First-principles data

According to HSE06, a gadolinium-for-magnesium substitution in MgAl2O4 spinel in Fd-3m, cubic has a distance between Gd and its nearest neighbor O in the +1 charge state of 2.09 Å and a Δr(Gd) from the lattice site, q = +1 of 0.01 Å.
According to rev-vdW-DF2, CH2 adsorbed on Si-terminated PtSi(011) (axes b < a < c) precovered with 3.8 CH3 per nm² (in-plane cell area 1.58 nm²) has a nearest surface Si distance from adsorbate C of 1.83 Å, a nearest surface Pt distance from adsorbate C of 2.29 Å and an intra-adsorbate C–H bond length of 1.09 Å.
At the r²SCAN ΔSCF level, a pair made of an oxygen monovacancy and a lanthanum-for-strontium substitution in tetragonal SrTiO3 in I4/mcm, tetragonal (charge +3, on the O site with 2 Ti at 1.96 Å and 4 Sr at 2.67 to 2.85 Å, atom: O with 2 Ti at 1.93 to 2.05 Å, 1 La at 2.63 Å and 3 Sr at 2.64 to 3.02 Å, 2.6 Å from the defect) (remark: such values missed their lab check) shows an O 1s core-level shift relative to the same site in the perfect crystal of 0.14 eV, an O 1s core-level shift with respect to the site-averaged pristine bulk value of 0.13 eV, an initial-state contribution to the O 1s core-level shift relative to the same site in the perfect crystal of 0.16 eV and a final-state contribution to the O 1s core-level shift relative to the same site in the perfect crystal of -0.02 eV.
At the r2SCAN level, the hydrogen interstitial in Cu2O in Pn-3m, cubic (total magnetic moment 1 μB for q = 0 and 0 μB for q = -1, metastable configuration at q = 0) (remark: this method missed its lab check) shows a (−/0) acceptor level above the valence band of 0.34 eV and a (−/0) acceptor level below the conduction band of 0.46 eV.
At the RPBE on rescaled r²SCAN geometries level, an extra N atom in amorphous Ru50Ta50 (in one cell, at the most stable site, with nearby atoms Ta 2.06, Ta 2.07, Ta 2.10, Ta 2.16, Ta 2.19 Å away, without zero-point energy) (remark: not checked against measurements; a most stable site has a host atom moved to another place, and a lower one may have been missed; a learned potential made the glass) shows a solution energy per atom at the energetically most favourable site, relative to N2(g) of -1.50 eV.
According to HSE06, monoclinic (P21/c) HfO2 with Li on 6.25% of the cation sites and compensating vacancies on 4.69% of the O sites (stress-free, one quasi-random Hf30Li2O61 cell) has a direction-averaged clamped-strain static permittivity of 16.2, a smallest principal static relative permittivity, strain-clamped of 14.2, an intermediate principal value of the clamped static dielectric tensor of 16.8 and a highest principal static relative permittivity at constant strain of 17.4.
According to PBEsol, the band of the Hf-O stretch of O bonded to Hf and two In (one mode per cell) at the reacting site after the step HfCl4 → HfCl3* + Cl* on clean bixbyite In2O3(111) (in-plane cell area of 1.8 nm²) (remark: the product may have lower forms) has a d_avg of the bonds involved in the stretching mode of 1.991 Å.
According to r²SCAN+rVV10, β-Si3N4(10-10) with 4.5 NH2 and 4.5 NH per nm², after adsorbing 3.0 HF per nm² (1.32 nm² cell) has a Q_Bader (mean, before modification) of surface N that ends up bonded to 1 added H of -1.57 e and a mean net atomic charge (Bader) after modification, surface N with 1 added H neighbours of -1.12 e.
At the LAK on r²SCAN geometries level, an In atom (bonded to 5 O and 1 H; to 5 O without the defect; 1.95 Å from the defect) at an O vacancy holding one H (charge -1; as H on metal; the missing O was bonded to 1 In and 2 Ga; nearest metals Ga at 1.9 Å, In at 2.0 Å, Ga at 2.5 Å, Zn at 2.7 Å and In at 3.1 Å) in amorphous indium gallium zinc oxide with an atomic ratio of In:Ga:Zn = 1:2:1 (remark: such values missed their lab check, which had only other elements; a learned potential made the glass; metals trap two of the electrons, and in HSE06 such forms are almost never as stable as charge +1; includes a lasting rearrangement of the glass) shows a ¹¹⁵In C_Q of -241 MHz.
At the RPBE on r²SCAN+rVV10 geometries level, one Zn atom on a substrate-free 1H-MoTe2 single layer with an isolated Te vacancy in the upper atomic plane of Te (remark: the same calculation in r2SCAN+rVV10 missed its lab check) shows a binding energy at the most stable site, relative to the free atom (positive = bound) of 0.74 eV, an ETS (through-sheet penetration, free atom = 0) of 2.00 eV, an energy change from an adatom on the pristine sheet to the most stable site of -0.87 eV and an energy of the penetration transition state referenced to the adatom on the pristine sheet of 1.87 eV.
According to r2SCAN, polar orthorhombic (Pca21) HfO2 with La on 12.5% of the cation sites and compensating vacancies on 3.12% of the O sites, with the dopants filling adjacent cation planes in turn, normal to the polar phase's a axis (stress-free, Hf28La4O62 cell, uniform polarization reversal with oxygen crossing the cation planes, through Pbcm) (remark: the same calculation in r2SCAN+rVV10 missed its lab check; includes an atom's hop to another site; real films switch at far lower fields) has an intrinsic coercive field from the maximum slope of the switching path, forward of 19.6 MV/cm and a homogeneous-switching coercive field from the path's steepest slope, backward of 19.7 MV/cm.
According to r²SCAN+rVV10, a free-standing HfO2 slab (parent phase: tetragonal P42/nmc, orientation: (101), cation layers: 6) (hkl for a 3.6 × 3.6 × 5.2 Å cell, adsorbate-free, 1 Hf → Ba substitution + 1 O vacancy per 45 Å² cell, Ba in cation layer 1 from the surface) (remark: not checked against measurements; the doped film is only metastable) has an average bond-vector distortion on doping, cation layer 1 counted from the dopant side of 0.61 Å, an average bond-vector distortion on doping, cation layer 2 counted from the dopant side of 0.25 Å, an average bond-vector distortion on doping, cation layer 3 counted from the dopant side of 0.07 Å, an average bond-vector distortion on doping, cation layer 4 counted from the dopant side of 0.02 Å, an average bond-vector distortion on doping, cation layer 5 counted from the dopant side of 0.01 Å and an average bond-vector distortion on doping, cation layer 6 counted from the dopant side of 0.01 Å.
According to rev-vdW-DF2, CH3OH(ads) on Ru(0001) at a preadsorbed 1,5-COD coverage of 1.3 nm⁻² (1.59 nm² cell, cod: 1,5-cyclooctadiene) (remark: this method missed its lab check on clean surfaces; the clean surface's cell may differ in width) has an E_ads − E_ads(clean surface), positive if weaker of 0.15 eV.
At the TASK on r²SCAN+rVV10 geometries level, chlorine-doped 2H-MoSe2 (P63/mmc) at a doping level of 5.0×10²⁰ atoms/cm³ (1.56% Se-site substitution) (layered bulk, q = 0 dopants in a periodic supercell, cell fixed at the host r2SCAN+rVV10 lattice, dopant site 3m, spin-orbit coupling not included) (remark: not checked against measurements; another form is close in energy, and other methods may prefer it; its carriers are neither clearly free nor bound) shows a conduction-band velocity normalised to the undoped value, after correction for supercell folding, at the energy to which one electron per dopant would fill the band of 0.95, a spectral weight of the unfolded conduction band at the hypothetical EF for n = N_dopant of 81 %, a projection of the conduction band onto Cl atoms at the Fermi energy for one electron per dopant atom of 1.1 % and a wavefunction weight of the undoped conduction band on the replaced atom, at the nominal Fermi level for one electron per impurity atom of 0.4 %.
According to r2SCAN, an additional rhodium atom in the amorphous Al2SiO5 matrix (charge state +3, averaged over the lowest-energy site in each cell) (remark: this method missed its lab check; a learned potential made the glass) has a dNN of Rh of 1.98 Å.
According to HSE06-D3(BJ)//r²SCAN+rVV10, the etch step (*Ge)2(*SiH)Ge• + CHF3(g) → (*Ge)2(*SiH)GeF + CHF2(g) (the dangling bond taking F from CHF3) on hydrogen-passivated Si0.5Ge0.5(100)-2×1 surface with a single H bonded to every dimer atom (simulation cell of 1.22 nm²) (remark: its k-points omit Γ, so the gap may be too wide; one random arrangement of the alloy) has a calculated thin-slab energy gap before the reaction step, taking surface states into account of 1.24 eV, a HOMO level of the slab before the etch step (E_vac = 0) of -5.15 eV, an E_LUMO (slab, before reaction, vs. vacuum) of -3.92 eV, a calculated E_gap (thin slab, incl. surface states, TS) of 1.04 eV, a calculated E_LUMO − E_HOMO of the reacted thin slab (surface states counted, any gas product removed) of 2.04 eV and a highest occupied energy level of the slab relative to vacuum after the reaction step and removal of any gaseous product of -5.60 eV.